Simulation summary

Compound  Case  Theory  Remark  ²⁷Al isotropic hyperfine coupling constant [MHz]  ²⁷Al dipolar hyperfine coupling b (A∥ = a_iso + 2b) [MHz]
alpha-Al2O3  germanium–nitrogen defect pair (GeAl–NO), charge -1, spin 1/2, about C1 symmetry, nucleus: Al with 6 O at 1.82 to 1.99 Å, 3.59 Å from the atom with the most spin  DD-PBE0 on HSE06 geometries  this charge is never the stable one; the isotropic part lacks core polarization  8.06  0.67